Ni substituting for Cu at the Σ5 (310)[001] symmetric tilt grain boundary in fcc Cu, one Ni atom per 0.20 nm² of boundary, pulled along its normal at 0 K with the lateral lattice held, 40-site bicrystal 3.6 Å across at its narrowest with boundaries 12 Å apart
functional: DFT (r2SCAN)
remark: not checked against measurements; the boundary hardly binds this guest, so it's unlikely to reach this coverage; too small to tell from the scatter between runs
relative change in ideal tensile strength σ_max from the clean-boundary value: -5.1 %